Computed values

clean Ru(0001), C atom (in C13H17HfO; bonded to 3 H and C; C-C 1.47 Å) of reacted Hf(MeCp)2Me(OMe) (split into C13H17HfO (on Ru) and CH3 (on Ru)), adsorbed at an areal density of 0.63/nm² | RPBE ΔSCF on r2SCAN+rVV10 geometries (remark: not checked against measurements; other products may be lower) | core-level C 1s binding-energy shift (relative to C bonded to 3 H and C in gaseous Hf(MeCp)2Me(OMe), after adding the adsorbate-free surface's work function) -0.81 eV
(101) surface of α-cristobalite SiO$_2$ with a single-silanol density of 4.9 nm⁻², C atom (in a molecule with no bond to the surface; bonded to H, N and C; one of 2 alike) of intact adsorbed pyridine, adsorbed at an areal density of 0.61/nm² | r2SCAN ΔSCF on r2SCAN+rVV10 geometries (remark: not checked against measurements) | core-level C 1s binding-energy shift (relative to C bonded to H, N and C in gaseous pyridine) 0.11 eV | initial-state part of the C 1s shift (relative to C bonded to H, N and C in gaseous pyridine) 0.85 eV | final-state (screening) part of the C 1s shift (relative to C bonded to H, N and C in gaseous pyridine) -0.74 eV
clean Si(100)-p(2×2) surface with asymmetric dimers, C atom (bonded to H, 2 C and Co; one of 4 alike) of intact adsorbed CoCp(CO)2, adsorbed at an areal density of 0.85/nm² | PBEsol ΔSCF on r2SCAN+rVV10 geometries (remark: not checked against measurements; partly dissociated, with a bond stretched by over 18%; less sure, as electrons probably drifted into a level that the hole pulls down) | core-level C 1s binding-energy shift (relative to C bonded to H, 2 C and Co in gaseous CoCp(CO)2) -1.25 eV
hydroxyl-covered monoclinic HfO$_2$($\bar{1}$11) with OH densities of 2.3 nm⁻² (terminal) and 2.3 nm⁻² (bridging), C atom (bonded to 3 H and C) of intact adsorbed EtCOOH, adsorbed at an areal density of 0.76/nm² | HSE06 ΔSCF on r2SCAN+rVV10 geometries (remark: not checked against measurements; at best metastable, as a reacted form is lower) | core-level C 1s binding-energy shift (relative to C bonded to 3 H and C in gaseous EtCOOH) -0.54 eV